SiBrCl$_2$* → SiBrCl* + Cl* on the Si-terminated Mo$_5$Si$_3$(110) surface was studied in rev-vdW-DF2, where its breaking Cl-Si bond distance at the TS equals 2.42 Å, its transition-state imaginary-mode wavenumber with immobile slab atoms, sign dropped equals 17 cm-1, its net atomic Bader charges summed over the adsorbate in the transition state equals -0.54 e and its change in forward activation energy on including zero-point energy equals -0.02 eV.